First-principles data

| crystal | system | theory | remark | result |
|---|---|---|---|---|
| otherwise hydrogen-covered germanium (110) surface | reaction NH3(g) → NH2* + H* (dissociative adsorption) at two bonded surface atoms (bare Ge and bare Ge), 1.36 nm² cell | transition-state theory on RPBE//r2SCAN+rVV10 | r2SCAN+rVV10 missed its lab check on barriers | log rate (base 10, s⁻¹ per free site) with the gas at 1 Torr as the initial state, at 300 °C -6.4; log rate (base 10, s⁻¹ per free site) with the gas at 1 Torr as the initial state, at 400 °C -5.1; log rate (base 10, s⁻¹ per free site) with the gas at 1 Torr as the initial state, at 500 °C -4.2; base-10 logarithm of the rate constant (s⁻¹) at 300 °C, with the adsorbed state as the initial state 0.1; base-10 logarithm of the rate constant (s⁻¹) at 400 °C, with the adsorbed state as the initial state 2.0; base-10 logarithm of the rate constant (s⁻¹) at 500 °C, with the adsorbed state as the initial state 3.4 |
| cyclo[CH(O)CHCHCHCH]* → cyclo[CCH(O)CHCHCH]* + H* on Ru(10-15) | - | harmonic transition-state theory on rev-vdW-DF2 | this method missed its lab check on barriers | log10 of the forward rate constant in s⁻¹ at 200 °C 9.0; log10 of the forward rate constant in s⁻¹ at 300 °C 9.7; log10 of the forward rate constant in s⁻¹ at 400 °C 10.2; log₁₀(k_−1/s⁻¹), reverse step, per site with θ = 1 for each reacting adsorbate, T = 300 °C 7.3 |
| amorphous In-Zn mixed oxide with a molar In-to-Zn ratio of 2:1 | O atom (bonded to 2 In and 2 Zn at 2.04 to 2.22 Å), defect-free, quenched sample 1 | LAK on r2SCAN geometries | such values missed their lab check; a learned potential made the glass | ¹⁷O C_Q 3.32 MHz |
| CaTiO3 (perovskite, 8 f.u. cell, 4 Y in place of Ca, 4 Al in place of Ti) | one quasi-random cell, stress-free, space group P1, pseudocubic axes a ≤ b ≤ c, single domain at 0 K and fixed strain | DFT-PBEsol | the same calculation in r2SCAN+rVV10 missed its lab check; the perovskite cell's tilts and polarity may come from its cation order; the cell is polar, so this may be a frozen ferroelectric's response; r2SCAN+rVV10 overestimates undoped CaTiO3's permittivity | ⟨εs⟩ 36.5; static relative permittivity along the a axis 39.4; static dielectric constant along b 37.5; c-axis static dielectric constant 32.8 |